Relaxed structures from a DFT study of As on Te's site in CdTe (F-43m)

They can include metastable forms and reference structures, such as a clean host or a free molecule. Learned potentials proposed many of the starting structures, and made any amorphous part.

A periodic cell (AsCd108Te107, charge -1), relaxed in HSE06:
216
Lattice="0 0 19.6721 0 19.6724 0 -19.6724 0 0" pbc="T T T"
Cd -3.281 3.244 -0.002
Cd -16.415 3.258 0.013
Cd -9.832 3.274 0.001
Cd -0.007 6.547 0.006
Cd -13.119 6.554 0.002
Cd -6.553 6.553 0.001
Cd -16.398 9.841 0.001
Cd -9.833 9.84 0.002
Cd -3.273 9.847 0.006
Cd -13.12 13.12 0.001
Cd -6.537 13.136 0.012
Cd -9.826 16.4 0.006
Cd -13.126 19.666 0.006
Cd -3.132 16.54 0.146
Cd -0.147 19.526 0.146
Te -18.058 1.615 1.619
Te -11.475 1.636 1.64
Te -14.76 4.913 1.636
Te -8.191 4.912 1.643
Te -1.639 4.903 1.64
Te -18.036 8.197 1.639
Te -11.475 8.197 1.639
Te -4.915 8.197 1.639
Te -14.759 11.481 1.642
Te -8.192 11.481 1.636
Te -1.64 11.491 1.639
Te -11.476 14.758 1.639
Te -4.894 14.779 1.618
Te -14.77 18.033 1.639
Te -8.181 18.033 1.64
As -1.64 18.033 1.639
Te -4.893 1.615 1.661
Te -18.058 14.779 1.66
Cd -0.147 16.54 3.133
Cd -3.132 19.526 3.132
Cd -16.43 0.003 3.281
Cd 0.002 3.244 3.281
Cd -13.12 3.274 3.277
Cd -6.536 3.258 3.266
Cd -3.273 6.547 3.272
Cd -16.399 6.553 3.277
Cd -9.833 6.554 3.275
Cd -13.119 9.84 3.275
Cd -6.553 9.841 3.277
Cd -0.007 9.848 3.272
Cd -16.415 13.136 3.265
Cd -9.832 13.12 3.277
Cd -3.282 13.15 3.281
Cd -13.126 16.401 3.272
Cd -6.523 16.392 3.281
Cd -9.826 19.666 3.272
Te -14.759 1.636 4.914
Te -8.193 1.638 4.917
Te -1.66 1.615 4.894
Te -18.036 4.914 4.914
Te -11.476 4.917 4.916
Te -4.917 4.915 4.917
Te -14.756 8.197 4.916
Te -8.195 8.197 4.916
Te -1.639 8.197 4.915
Te -18.034 11.479 4.916
Te -11.475 11.477 4.916
Te -4.915 11.48 4.914
Te -14.758 14.756 4.916
Te -8.192 14.758 4.914
Te -1.619 14.779 4.894
Te -18.058 18.012 4.894
Te -11.476 18.033 4.914
Te -4.894 18.054 4.894
Cd -19.67 0.003 6.523
Cd -3.266 3.258 6.537
Cd -0.013 13.136 6.536
Cd -16.415 16.407 6.536
Cd -3.281 16.391 6.522
Cd -6.537 19.66 6.536
Cd -13.12 -0.001 6.552
Cd -16.397 3.276 6.554
Cd -9.833 3.274 6.552
Cd -13.116 6.556 6.554
Cd -6.553 6.554 6.552
Cd -0.002 6.553 6.552
Cd -16.399 9.84 6.552
Cd -9.835 9.838 6.554
Cd -3.278 9.841 6.552
Cd -13.119 13.12 6.552
Cd -6.554 13.119 6.554
Cd -9.832 16.395 6.552
Te -18.036 1.636 8.193
Te -11.476 1.638 8.195
Te -4.917 1.638 8.194
Te -14.755 4.918 8.196
Te -8.196 4.917 8.196
Te -1.642 4.913 8.192
Te -18.034 8.197 8.195
Te -11.475 8.197 8.196
Te -4.917 8.197 8.195
Te -14.755 11.476 8.195
Te -8.197 11.476 8.196
Te -1.637 11.481 8.191
Te -18.034 14.756 8.193
Te -11.475 14.756 8.195
Te -4.915 14.758 8.192
Te -14.759 18.03 8.191
Te -8.192 18.036 8.191
Te -1.64 18.033 8.181
Cd -16.398 -0.001 9.831
Cd -13.116 3.276 9.835
Cd -6.553 3.274 9.832
Cd -0.002 3.275 9.831
Cd -16.397 6.557 9.835
Cd -9.835 6.556 9.834
Cd -3.276 6.554 9.832
Cd -13.117 9.838 9.834
Cd -6.555 9.838 9.835
Cd -0.003 9.84 9.832
Cd -16.398 13.12 9.832
Cd -9.836 13.118 9.835
Cd -3.278 13.12 9.831
Cd -13.119 16.397 9.832
Cd -6.553 16.395 9.831
Cd -0.007 16.4 9.825
Cd -9.833 19.67 9.832
Cd -3.273 19.666 9.825
Te -14.756 1.638 11.475
Te -8.195 1.638 11.476
Te -1.639 1.636 11.475
Te -18.034 4.917 11.475
Te -11.475 4.917 11.476
Te -4.916 4.917 11.476
Te -14.755 8.197 11.475
Te -8.196 8.197 11.476
Te -1.639 8.197 11.476
Te -18.034 11.477 11.476
Te -11.476 11.476 11.475
Te -4.917 11.477 11.475
Te -14.756 14.756 11.476
Te -8.195 14.756 11.475
Te -1.639 14.757 11.475
Te -18.036 18.033 11.475
Te -11.475 18.033 11.476
Te -4.915 18.033 11.475
Cd -6.553 -0.001 13.119
Cd -16.399 3.274 13.118
Cd -9.835 3.276 13.116
Cd -3.277 3.274 13.119
Cd -13.117 6.556 13.116
Cd -6.555 6.556 13.116
Cd -0.003 6.554 13.118
Cd -16.396 9.838 13.116
Cd -9.835 9.838 13.116
Cd -3.276 9.84 13.118
Cd -13.116 13.118 13.116
Cd -6.553 13.12 13.118
Cd -0.001 13.12 13.119
Cd -16.399 16.395 13.119
Cd -9.833 16.397 13.118
Cd -3.273 16.4 13.125
Cd -13.119 19.67 13.118
Cd -0.007 19.666 13.125
Te -18.034 1.638 14.757
Te -11.475 1.637 14.756
Te -4.915 1.636 14.759
Te -14.755 4.917 14.755
Te -8.196 4.917 14.755
Te -1.636 4.913 14.759
Te -18.034 8.197 14.756
Te -11.475 8.197 14.755
Te -4.917 8.196 14.756
Te -14.755 11.476 14.755
Te -8.196 11.476 14.755
Te -1.642 11.481 14.759
Te -18.036 14.758 14.759
Te -11.476 14.756 14.756
Te -4.917 14.756 14.757
Te -14.76 18.036 14.759
Te -8.191 18.03 14.759
Te -1.64 18.033 14.768
Cd -9.831 -0.001 16.398
Cd -3.281 0.002 16.428
Cd -13.119 3.274 16.398
Cd -6.554 3.276 16.397
Cd -0.014 3.258 16.414
Cd -16.399 6.554 16.398
Cd -9.835 6.556 16.396
Cd -3.278 6.553 16.398
Cd -13.116 9.838 16.396
Cd -6.553 9.84 16.398
Cd -0.002 9.841 16.398
Cd -16.397 13.119 16.397
Cd -9.833 13.12 16.398
Cd -3.267 13.136 16.414
Cd -13.12 16.396 16.398
Cd -6.536 16.406 16.414
Cd 0.002 16.392 16.427
Cd -16.415 19.66 16.414
Te -14.758 1.638 18.034
Te -8.192 1.635 18.037
Te -18.034 4.915 18.034
Te -11.475 4.916 18.034
Te -4.914 4.913 18.037
Te -14.756 8.197 18.034
Te -8.195 8.196 18.034
Te -1.639 8.197 18.036
Te -18.036 11.48 18.036
Te -11.476 11.477 18.034
Te -4.917 11.479 18.034
Te -14.759 14.758 18.036
Te -8.193 14.756 18.034
Te -11.475 18.033 18.036
Te -1.619 1.615 18.057
Te -1.66 14.779 18.057
Te -4.893 18.012 18.057
Te -18.058 18.054 18.057
Cd -6.522 0.002 19.67
Cd -19.67 13.15 19.669
Cd -16.429 16.392 19.669

A periodic cell (AsCd108Te107, net moment 1 μB), relaxed in HSE06:
216
Lattice="0 0 19.6721 0 19.6724 0 -19.6724 0 0" pbc="T T T"
Cd -6.562 0.003 0.002
Cd -0.009 0.002 0.008
Cd -16.395 3.281 0.003
Cd -9.83 3.292 0.004
Cd -3.274 3.284 0.004
Cd -19.663 6.571 0.002
Cd -13.12 6.563 0.004
Cd -6.516 6.596 0.003
Cd -16.416 9.818 0.019
Cd -9.828 9.842 0.006
Cd -3.105 9.971 0.043
Cd -13.12 13.104 0.011
Cd -6.531 13.118 -0.002
Cd -16.435 16.358 0.013
Cd -9.833 16.388 0.002
Cd -3.305 16.399 0.007
Cd -13.125 19.66 0.006
Cd -0.138 13.052 0.057
Te -18.034 1.64 1.64
Te -11.476 1.639 1.636
Te -4.918 1.641 1.639
Te -14.759 4.923 1.643
Te -8.174 4.941 1.63
Te -1.637 4.926 1.639
Te -11.474 8.201 1.639
Te -4.848 8.257 1.609
Te -14.767 11.471 1.644
Te -8.182 11.478 1.637
Te -11.476 14.75 1.64
Te -14.777 18.01 1.638
Te -8.193 18.028 1.641
Te -1.643 18.028 1.642
Te -18.059 8.209 1.666
As -1.657 11.44 1.678
Te -18.095 14.7 1.65
Te -4.897 14.739 1.656
Cd -3.107 13.068 3.146
Cd -0.115 9.948 3.167
Cd -16.394 0.002 3.278
Cd -3.278 0.001 3.278
Cd -13.112 3.285 3.276
Cd -6.554 3.288 3.274
Cd -0.003 3.285 3.277
Cd -16.407 6.567 3.279
Cd -9.823 6.569 3.273
Cd -3.272 6.585 3.274
Cd -13.12 9.837 3.278
Cd -6.513 9.85 3.266
Cd -16.417 13.095 3.296
Cd -9.828 13.11 3.273
Cd -13.12 16.386 3.278
Cd -6.544 16.385 3.275
Cd -0.007 16.394 3.296
Cd -9.835 19.67 3.275
Te -14.749 1.64 4.916
Te -8.196 1.645 4.912
Te -1.639 1.641 4.918
Te -18.031 4.914 4.92
Te -11.466 4.926 4.911
Te -4.911 4.931 4.908
Te -14.755 8.196 4.919
Te -8.173 8.213 4.902
Te -1.618 8.217 4.899
Te -18.059 11.449 4.906
Te -11.474 11.476 4.914
Te -4.851 11.507 4.861
Te -14.764 14.748 4.913
Te -8.191 14.751 4.914
Te -1.645 14.754 4.922
Te -18.03 18.036 4.92
Te -11.476 18.029 4.914
Te -4.919 18.036 4.918
Cd -19.669 6.57 6.545
Cd -16.407 9.836 6.548
Cd -9.823 9.842 6.546
Cd -3.272 9.841 6.531
Cd -19.664 13.114 6.544
Cd -6.517 13.113 6.52
Cd -6.559 0.004 6.554
Cd -0.001 0.002 6.558
Cd -16.391 3.278 6.558
Cd -9.835 3.282 6.554
Cd -3.277 3.288 6.551
Cd -13.111 6.561 6.553
Cd -6.552 6.565 6.55
Cd -13.12 13.111 6.552
Cd -16.394 16.391 6.559
Cd -9.834 16.389 6.553
Cd -3.282 16.395 6.556
Cd -13.113 19.67 6.556
Te -18.031 1.638 8.199
Te -11.474 1.64 8.194
Te -4.918 1.645 8.192
Te -14.749 4.919 8.196
Te -8.193 4.924 8.191
Te -1.635 4.925 8.19
Te -18.031 8.194 8.201
Te -11.466 8.203 8.189
Te -4.911 8.207 8.184
Te -14.758 11.472 8.192
Te -8.176 11.485 8.174
Te -1.638 11.476 8.19
Te -18.033 14.753 8.197
Te -11.478 14.751 8.193
Te -4.917 14.754 8.197
Te -14.753 18.031 8.198
Te -8.199 18.034 8.194
Te -1.64 18.034 8.197
Cd -9.838 -0.001 9.836
Cd -3.28 0.004 9.833
Cd -13.114 3.278 9.837
Cd -6.558 3.282 9.833
Cd -0.001 3.281 9.833
Cd -16.391 6.557 9.837
Cd -9.835 6.561 9.832
Cd -3.277 6.563 9.827
Cd -13.112 9.839 9.829
Cd -6.554 9.841 9.827
Cd -0.003 9.838 9.83
Cd -16.395 13.112 9.833
Cd -9.831 13.111 9.824
Cd -3.275 13.111 9.83
Cd -13.117 16.388 9.838
Cd -6.562 16.392 9.834
Cd -0.001 16.392 9.834
Cd -16.395 19.668 9.839
Te -14.754 1.637 11.478
Te -8.198 1.641 11.474
Te -1.638 1.638 11.477
Te -18.03 4.915 11.477
Te -11.474 4.92 11.474
Te -4.917 4.923 11.47
Te -14.748 8.199 11.475
Te -8.196 8.203 11.47
Te -1.639 8.197 11.474
Te -18.034 11.474 11.475
Te -11.476 11.479 11.476
Te -4.918 11.476 11.474
Te -14.757 14.749 11.481
Te -8.203 14.753 11.474
Te -1.641 14.754 11.475
Te -18.034 18.027 11.481
Te -11.479 18.031 11.477
Te -4.922 18.035 11.472
Cd -6.562 0 13.115
Cd -16.395 3.275 13.119
Cd -9.838 3.279 13.116
Cd -3.28 3.282 13.112
Cd -13.113 6.559 13.117
Cd -6.559 6.561 13.111
Cd -0.001 6.556 13.112
Cd -16.393 9.836 13.112
Cd -9.834 9.84 13.117
Cd -3.278 9.837 13.113
Cd -13.125 13.109 13.126
Cd -6.562 13.113 13.111
Cd -0.009 13.107 13.113
Cd -16.4 16.385 13.123
Cd -9.844 16.389 13.118
Cd -3.282 16.395 13.11
Cd -13.119 19.668 13.119
Cd -0.003 19.668 13.12
Te -4.926 14.759 14.747
Te -18.034 1.633 14.76
Te -11.479 1.638 14.756
Te -4.921 1.643 14.753
Te -14.752 4.916 14.756
Te -8.199 4.921 14.754
Te -1.64 4.918 14.753
Te -18.029 8.194 14.75
Te -11.476 8.201 14.759
Te -4.919 8.197 14.751
Te -14.776 11.477 14.776
Te -8.192 11.474 14.76
Te -1.643 11.473 14.758
Te -18.045 14.743 14.766
Te -11.483 14.749 14.764
Te -14.76 18.025 14.762
Te -8.204 18.033 14.754
Te -1.643 18.025 14.762
Cd -3.282 0.004 16.393
Cd -13.116 3.277 16.399
Cd -6.561 3.282 16.396
Cd -0.001 3.281 16.395
Cd -16.394 6.556 16.396
Cd -9.834 6.562 16.399
Cd -3.281 6.559 16.392
Cd -13.119 9.837 16.401
Cd -6.544 9.84 16.402
Cd -0.006 9.818 16.391
Cd -16.433 13.102 16.427
Cd -9.833 13.113 16.399
Cd -3.305 13.108 16.387
Cd -13.129 16.382 16.405
Cd -6.563 16.394 16.393
Cd -0.01 16.381 16.406
Cd -16.4 19.664 16.402
Cd -9.844 19.669 16.399
Te -14.757 1.633 18.038
Te -8.203 1.641 18.035
Te -1.641 1.64 18.033
Te -18.032 4.917 18.034
Te -11.478 4.922 18.037
Te -4.917 4.919 18.034
Te -14.763 8.201 18.038
Te -8.19 8.201 18.037
Te -1.643 8.193 18.033
Te -11.476 11.475 18.037
Te -4.897 11.461 18.048
Te -14.774 14.739 18.048
Te -8.191 14.75 18.037
Te -1.67 14.74 18.047
Te -18.045 18.021 18.044
Te -11.483 18.024 18.039
Te -4.926 18.04 18.029
Te -18.092 11.463 18.084

A periodic cell (AsCd108Te107, charge +1), relaxed in HSE06:
216
Lattice="0 0 19.6721 0 19.6724 0 -19.6724 0 0" pbc="T T T"
Cd -16.36 3.304 0.003
Cd -13.123 13.127 -0.001
Cd -0.014 13.149 0.014
Cd -9.817 16.392 0.007
Cd -16.41 16.371 0.073
Cd -3.371 16.398 0.245
Te -11.46 1.624 1.639
Te -4.966 1.765 1.554
Te -14.733 4.918 1.647
Te -8.223 4.948 1.625
Te -1.626 4.971 1.626
Te -18.006 8.197 1.628
Te -11.515 8.204 1.641
Te -4.929 8.202 1.624
Te -8.249 11.423 1.642
Te -1.615 11.428 1.615
Te -14.783 11.523 1.647
Te -4.972 14.475 1.557
Te -11.467 14.76 1.638
Te -14.744 18.035 1.641
Te -8.139 18.001 1.649
Te -18.004 1.685 1.705
Te -18.146 14.841 1.7
As -2.342 17.687 2.343
Cd -2.959 0.475 2.959
Cd -6.464 16.235 3.138
Cd -9.84 19.608 3.244
Cd -13.114 3.251 3.277
Cd -19.638 3.415 3.299
Cd -6.546 3.377 3.272
Cd -16.35 6.593 3.271
Cd -9.867 6.577 3.273
Cd -3.271 6.607 3.271
Cd -19.651 9.821 3.275
Cd -6.582 9.814 3.277
Cd -13.122 9.89 3.273
Cd -3.284 12.996 3.284
Cd -9.814 13.136 3.277
Cd -16.453 13.17 3.269
Cd -13.118 16.377 3.277
Cd -16.387 19.613 3.309
Cd -0.243 16.397 3.372
Te -4.237 17.686 4.238
Te -8.219 1.676 4.846
Te -14.768 1.627 4.917
Te -11.491 4.915 4.907
Te -17.977 4.977 4.943
Te -4.922 4.979 4.922
Te -14.709 8.206 4.918
Te -8.224 8.191 4.926
Te -1.624 8.202 4.929
Te -17.975 11.421 4.91
Te -4.943 11.416 4.943
Te -11.464 11.505 4.918
Te -14.766 14.758 4.916
Te -8.145 14.781 4.901
Te -18.085 17.996 4.893
Te -11.488 18.036 4.914
Te -1.553 1.766 4.966
Te -1.557 14.475 4.972
Cd -9.864 3.299 6.546
Cd -3.273 3.377 6.546
Cd -3.138 16.234 6.465
Cd -16.417 16.389 6.544
Cd -9.849 16.379 6.507
Cd -13.128 0 6.566
Cd -16.384 3.279 6.569
Cd -19.654 6.585 6.58
Cd -13.105 6.556 6.569
Cd -6.585 6.584 6.584
Cd -16.347 9.813 6.573
Cd -3.277 9.813 6.581
Cd -9.848 9.85 6.56
Cd -13.12 13.124 6.558
Cd -6.554 13.101 6.554
Cd -19.642 19.658 6.558
Cd -19.564 12.96 6.656
Cd -6.886 0.377 6.885
Te -4.901 14.781 8.145
Te -1.648 18.001 8.139
Te -18.031 1.642 8.2
Te -11.466 1.63 8.192
Te -4.847 1.674 8.217
Te -14.743 4.914 8.204
Te -8.198 4.898 8.198
Te -1.625 4.948 8.223
Te -18.011 8.207 8.22
Te -11.47 8.198 8.202
Te -4.926 8.191 8.224
Te -1.642 11.423 8.249
Te -14.74 11.482 8.209
Te -8.199 11.483 8.2
Te -18.016 14.741 8.214
Te -11.466 14.767 8.188
Te -14.769 18.027 8.187
Te -8.2 17.998 8.201
Cd -16.391 -0.002 9.837
Cd -19.666 3.282 9.842
Cd -13.107 3.273 9.839
Cd -16.381 6.552 9.847
Cd -9.836 6.553 9.836
Cd -13.108 9.837 9.844
Cd -6.56 9.85 9.847
Cd -9.836 13.123 9.836
Cd -3.277 13.135 9.814
Cd -13.123 16.394 9.826
Cd -6.507 16.379 9.848
Cd -0.007 16.393 9.817
Cd -3.245 19.607 9.84
Cd -6.546 3.297 9.862
Cd -3.274 6.577 9.866
Cd -19.655 9.816 9.884
Cd -16.376 13.114 9.858
Cd -9.855 19.659 9.854
Te -14.753 1.636 11.475
Te -8.192 1.63 11.466
Te -1.639 1.624 11.46
Te -18.028 4.915 11.483
Te -11.474 4.915 11.475
Te -4.907 4.914 11.49
Te -14.751 8.201 11.483
Te -8.202 8.198 11.47
Te -1.641 8.205 11.515
Te -18.026 11.485 11.496
Te -11.476 11.488 11.476
Te -4.917 11.505 11.465
Te -14.752 14.767 11.486
Te -8.187 14.767 11.466
Te -1.638 14.76 11.467
Te -18.039 18.029 11.464
Te -11.48 18.021 11.48
Te -4.913 18.036 11.489
Cd -19.663 -0.001 13.104
Cd -13.114 0.002 13.113
Cd -6.567 0 13.127
Cd -16.389 3.276 13.118
Cd -9.839 3.273 13.107
Cd -3.278 3.25 13.113
Cd -19.657 6.563 13.121
Cd -13.115 6.557 13.114
Cd -6.569 6.555 13.104
Cd -16.388 9.84 13.125
Cd -9.845 9.837 13.107
Cd -3.273 9.89 13.122
Cd -13.118 13.119 13.118
Cd -6.558 13.124 13.119
Cd 0 13.127 13.122
Cd -16.413 16.393 13.118
Cd -9.826 16.394 13.123
Cd -3.277 16.377 13.118
Te -8.204 4.914 14.743
Te -1.647 4.918 14.731
Te -4.918 8.205 14.709
Te -8.209 11.482 14.74
Te -14.747 18.022 14.747
Te -1.64 18.036 14.744
Te -18.034 1.632 14.758
Te -11.475 1.636 14.753
Te -4.918 1.627 14.768
Te -14.755 4.917 14.755
Te -18.032 8.207 14.765
Te -11.483 8.201 14.75
Te -14.762 11.492 14.761
Te -1.647 11.523 14.783
Te -18.054 14.775 14.779
Te -11.486 14.767 14.752
Te -4.916 14.758 14.766
Te -8.186 18.027 14.77
Cd -3.272 6.592 16.35
Cd -6.573 9.813 16.345
Cd -9.837 -0.002 16.391
Cd -13.118 3.276 16.388
Cd -6.569 3.279 16.383
Cd -0.004 3.305 16.358
Cd -16.392 6.562 16.392
Cd -9.848 6.553 16.38
Cd -13.126 9.84 16.387
Cd -19.668 9.867 16.39
Cd -16.402 13.128 16.401
Cd -9.858 13.114 16.376
Cd -13.119 16.393 16.412
Cd -6.544 16.389 16.417
Cd -0.073 16.371 16.41
Cd -3.31 19.613 16.387
Cd -16.371 19.66 16.37
Cd -3.269 13.171 16.453
Te -14.759 1.632 18.033
Te -8.2 1.642 18.031
Te -1.706 1.686 18.003
Te -18.028 4.903 18.028
Te -11.483 4.915 18.028
Te -4.943 4.977 17.977
Te -14.765 8.207 18.032
Te -8.221 8.207 18.011
Te -1.628 8.197 18.006
Te -4.91 11.421 17.975
Te -18.047 11.508 18.047
Te -11.496 11.485 18.026
Te -8.214 14.741 18.016
Te -18.023 18.002 18.024
Te -11.463 18.028 18.039
Te -14.779 14.775 18.054
Te -1.7 14.842 18.146
Te -4.892 17.995 18.086
Cd -19.321 0.397 19.32
Cd -3.3 3.414 19.638
Cd -19.643 6.587 19.642
Cd -6.656 12.959 19.564
Cd -6.559 19.657 19.641
Cd -13.105 -0.001 19.662
Cd -9.843 3.282 19.665
Cd -13.123 6.563 19.656
Cd -6.581 6.585 19.653
Cd -9.885 9.815 19.655
Cd -3.275 9.821 19.651
Cd -16.39 9.867 19.668

A periodic cell (AsCd108Te107, net moment 1 μB), relaxed in HSE06:
216
Lattice="0 0 19.6721 0 19.6724 0 -19.6724 0 0" pbc="T T T"
Cd -16.362 3.3 0.004
Cd -13.122 13.127 -0.001
Cd -0.014 13.15 0.014
Cd -9.816 16.391 0.007
Cd -16.411 16.369 0.073
Cd -3.37 16.399 0.246
Te -11.46 1.623 1.638
Te -4.968 1.767 1.552
Te -14.733 4.916 1.646
Te -8.224 4.949 1.624
Te -1.626 4.971 1.626
Te -18.006 8.197 1.627
Te -11.516 8.204 1.641
Te -4.93 8.202 1.624
Te -8.25 11.422 1.642
Te -1.615 11.427 1.615
Te -14.783 11.523 1.647
Te -4.972 14.474 1.557
Te -11.467 14.759 1.638
Te -14.745 18.035 1.64
Te -8.138 18 1.649
Te -18.006 1.683 1.708
Te -18.147 14.841 1.7
As -2.345 17.69 2.345
Cd -2.955 0.481 2.952
Cd -6.462 16.237 3.138
Cd -9.841 19.607 3.243
Cd -13.113 3.25 3.277
Cd -19.637 3.415 3.3
Cd -6.547 3.378 3.272
Cd -16.349 6.593 3.271
Cd -9.867 6.576 3.273
Cd -3.271 6.607 3.27
Cd -19.651 9.82 3.275
Cd -6.582 9.813 3.276
Cd -13.122 9.891 3.272
Cd -3.284 12.994 3.283
Cd -9.813 13.136 3.276
Cd -16.454 13.171 3.269
Cd -13.119 16.377 3.277
Cd -16.387 19.612 3.311
Cd -0.245 16.399 3.371
Te -4.24 17.695 4.241
Te -8.218 1.674 4.845
Te -14.767 1.627 4.918
Te -11.49 4.914 4.907
Te -17.976 4.978 4.944
Te -4.921 4.979 4.921
Te -14.709 8.206 4.918
Te -8.224 8.19 4.926
Te -1.624 8.202 4.929
Te -17.975 11.42 4.911
Te -4.943 11.414 4.943
Te -11.464 11.505 4.917
Te -14.766 14.757 4.916
Te -8.143 14.781 4.899
Te -18.086 17.995 4.893
Te -11.488 18.035 4.913
Te -1.553 1.766 4.966
Te -1.557 14.474 4.971
Cd -9.862 3.296 6.545
Cd -3.272 3.377 6.546
Cd -3.138 16.235 6.462
Cd -16.417 16.388 6.545
Cd -9.848 16.378 6.506
Cd -13.127 -0.001 6.566
Cd -16.383 3.278 6.569
Cd -19.654 6.585 6.581
Cd -13.104 6.555 6.569
Cd -6.584 6.584 6.584
Cd -16.346 9.812 6.574
Cd -3.277 9.813 6.581
Cd -9.847 9.85 6.56
Cd -13.12 13.124 6.557
Cd -6.554 13.101 6.553
Cd -19.642 19.658 6.559
Cd -19.565 12.959 6.656
Cd -6.89 0.38 6.89
Te -4.9 14.781 8.143
Te -1.649 18 8.138
Te -18.031 1.642 8.2
Te -11.466 1.629 8.191
Te -4.845 1.674 8.218
Te -14.742 4.914 8.204
Te -8.197 4.897 8.197
Te -1.625 4.949 8.224
Te -18.01 8.206 8.221
Te -11.469 8.198 8.202
Te -4.926 8.191 8.224
Te -1.642 11.422 8.25
Te -14.739 11.482 8.209
Te -8.199 11.483 8.199
Te -18.016 14.74 8.214
Te -11.466 14.767 8.187
Te -14.769 18.026 8.187
Te -8.201 17.996 8.201
Cd -19.665 3.281 9.843
Cd -13.107 3.271 9.839
Cd -16.38 6.551 9.848
Cd -9.836 6.552 9.835
Cd -13.108 9.836 9.844
Cd -6.56 9.85 9.847
Cd -9.836 13.122 9.836
Cd -3.277 13.136 9.813
Cd -13.123 16.394 9.825
Cd -6.507 16.377 9.848
Cd -0.007 16.392 9.816
Cd -3.244 19.607 9.84
Cd -16.391 19.67 9.837
Cd -6.546 3.296 9.862
Cd -3.274 6.577 9.867
Cd -19.655 9.815 9.885
Cd -16.376 13.113 9.858
Cd -9.854 19.658 9.854
Te -14.753 1.635 11.475
Te -8.192 1.629 11.466
Te -1.638 1.623 11.46
Te -18.027 4.915 11.483
Te -11.474 4.914 11.474
Te -4.907 4.914 11.49
Te -14.75 8.2 11.483
Te -8.202 8.198 11.469
Te -1.641 8.204 11.516
Te -18.026 11.485 11.496
Te -11.475 11.487 11.475
Te -4.917 11.505 11.464
Te -14.751 14.766 11.486
Te -8.187 14.766 11.466
Te -1.638 14.759 11.466
Te -18.04 18.028 11.463
Te -11.48 18.021 11.48
Te -4.913 18.035 11.488
Cd -19.663 -0.002 13.105
Cd -13.114 0.001 13.114
Cd -6.567 -0.001 13.127
Cd -3.277 3.25 13.113
Cd -16.389 3.274 13.118
Cd -9.839 3.271 13.107
Cd -19.657 6.562 13.123
Cd -13.115 6.555 13.114
Cd -6.569 6.555 13.103
Cd -16.387 9.839 13.125
Cd -9.844 9.836 13.107
Cd -3.273 9.891 13.122
Cd -13.118 13.118 13.117
Cd -6.558 13.123 13.119
Cd 0 13.127 13.122
Cd -16.412 16.392 13.118
Cd -9.826 16.393 13.122
Cd -3.277 16.376 13.118
Te -8.204 4.914 14.742
Te -1.646 4.917 14.733
Te -11.483 8.2 14.75
Te -4.918 8.206 14.708
Te -8.209 11.482 14.739
Te -14.748 18.022 14.748
Te -1.641 18.035 14.745
Te -18.034 1.63 14.759
Te -11.475 1.635 14.752
Te -4.918 1.627 14.767
Te -14.756 4.917 14.755
Te -18.032 8.207 14.765
Te -14.762 11.491 14.761
Te -1.647 11.523 14.783
Te -18.054 14.775 14.779
Te -11.486 14.766 14.751
Te -4.916 14.757 14.766
Te -8.187 18.026 14.769
Cd -3.271 6.592 16.349
Cd -6.574 9.812 16.345
Cd -13.119 3.274 16.388
Cd -6.569 3.278 16.383
Cd -0.005 3.301 16.361
Cd -16.393 6.56 16.392
Cd -9.849 6.552 16.38
Cd -13.126 9.839 16.387
Cd -19.668 9.867 16.39
Cd -16.402 13.128 16.401
Cd -9.858 13.113 16.376
Cd -13.118 16.392 16.412
Cd -6.545 16.388 16.417
Cd -0.073 16.37 16.411
Cd -3.311 19.612 16.387
Cd -16.374 19.658 16.373
Cd -9.838 19.67 16.39
Cd -3.269 13.171 16.453
Te -14.759 1.631 18.034
Te -8.201 1.642 18.03
Te -1.708 1.683 18.005
Te -18.028 4.901 18.028
Te -11.484 4.915 18.027
Te -4.944 4.978 17.976
Te -14.766 8.206 18.032
Te -8.222 8.207 18.01
Te -1.628 8.197 18.006
Te -4.911 11.42 17.975
Te -18.047 11.508 18.047
Te -11.497 11.484 18.025
Te -8.214 14.74 18.015
Te -18.026 18 18.027
Te -11.463 18.027 18.039
Te -14.778 14.774 18.053
Te -1.7 14.842 18.147
Te -4.893 17.994 18.086
Cd -19.332 0.387 19.331
Cd -3.3 3.415 19.636
Cd -19.643 6.586 19.643
Cd -6.657 12.959 19.564
Cd -6.559 19.658 19.641
Cd -13.105 -0.002 19.662
Cd -9.843 3.281 19.665
Cd -13.124 6.561 19.656
Cd -6.582 6.585 19.653
Cd -9.886 9.814 19.655
Cd -3.275 9.82 19.65
Cd -16.39 9.867 19.668
